First-principles data

The Mössbauer hyperfine parameters of 193Ir in CaIrSn in P-62m, No. 189 was studied in DFT (r2SCAN), where its mean IS (vs. metallic Ir) equals 0.68 mm/s.
K3Pu(BO3)2 in C2/m was studied in r²SCAN+U, where its nearest-neighbour B–O distance equals 1.38 Å, its nearest-neighbour Pu–O distance equals 2.37 Å and its nearest-neighbour K–O distance equals 2.68 Å.
BaCaSn$_{2}$Cl$_{8}$ in P-1, No. 2 was studied in r²SCAN+rVV10, where its enthalpy of formation equals -2.0 eV atom⁻¹.
The Mössbauer hyperfine parameters of 119Sn in AgSn$_{2}$ in I4/mcm, No. 140 was studied in DFT (r2SCAN), where its δ(Sn) relative to CaSnO$_{3}$ or SnO$_{2}$ equals 2.81 mm/s, its nuclear quadrupole splitting of Sn equals -0.30 mm/s, its electric field gradient (EFG) V$_{zz}$ at tin nuclei equals 3.58 ×10²¹ V/m² and its EFG asymmetry (Sn) equals 0.21.
Within r²SCAN+U, BiFe$_{2}$InO$_{6}$ in R3, No. 146 is found to have a magnitude of the In quadrupole coupling constant of 102 MHz and a highest ν$_{NQR}$(In) of 17.0 MHz.
Within DFT (r2SCAN), NiPd3Se4 in P42/m is found to have an enthalpy of formation of -0.4 eV atom⁻¹.
Within r²SCAN+rVV10, C8H11ClOPtS in P-1 is found to have an average net Bader charge per Pt atom of 0.38 e, an average net Bader charge per H atom of 0.08 e, an average net Bader charge per C atom of -0.11 e, an average net Bader charge per O atom of -1.34 e, an average net Bader charge per S atom of 1.42 e and an average net Bader charge per Cl atom of -0.51 e.
Ba$_{2}$Au$_{6}$GaGe in Immm, No. 71 was studied in DFT (r2SCAN), where its L* (CIELAB colour) equals 76, its CIELAB a* equals 2, its b* (CIELAB color) equals 11 and its chroma (C*$_{ab}$) equals 11.
TlIBr in I4/mmm was studied in r²SCAN shifted to the HSE06 gap + SOC, where its calculated absorption edge offset above E$_{g}$ equals 0.36 eV, its direct absorption edge (α = 10 μm⁻¹) equals 2.67 eV, its direct absorption coefficient at 589 nm equals 0.00 per μm and its maximum theoretical PV efficiency for a 0.5-micrometer-thick absorber (direct absorption only) equals 12.6 %.
Within DFT (r2SCAN), Y2Pd21Si6 in Fm-3m is found to have an atomic volume of 15 Å³ per atom.
Within r²SCAN+rVV10, NbNiS$_{2}$ in P2$_{1}$/c, No. 14 is found to have an intraband plasma frequency of 0.94 eV, a Fermi-surface rms average of v$_{F}$ of 2.12 ×10⁵ m/s, a ρ$_{0λ}$ product of 128 ×10⁻¹⁶ Ω m², a plasma frequency along the direction where it is lowest of 0.36 eV, a maximum plasma frequency of 1.43 eV and a best-axis ρλ of 58.6 ×10⁻¹⁶ Ω m².
Within DFT (r2SCAN), La$_{3}$Cu$_{3}$Zn$_{8}$ in Immm, No. 71 is found to have a mean La Bader volume of 22.3 Å^3, a mean Cu Bader volume of 16.3 Å^3 and a mean Zn Bader volume of 18.0 Å^3.
Within DFT (r2SCAN), AuSn$_{5}$P$_{4}$ in I4/mmm, No. 139 is found to have a bulk modulus B of 79 GPa.
YRuP in Pnma, No. 62 was studied in DFT (r2SCAN), where its Im ε$_{inter}$ at ħω = 3 eV equals 15 and its Im ε$_{inter}$ at ħω = 5 eV equals 10.
Within hybrid DFT (HSE06), lithium uranium selenide (Li2USe3) in C2/m, No. 12 is found to have a calculated VBM–CBM gap of 2.0 eV.
Within hybrid DFT (HSE06), LiMnIrH$_{6}$ in F-43m, No. 216 is found to have a calculated VBM–CBM gap of 3.7 eV.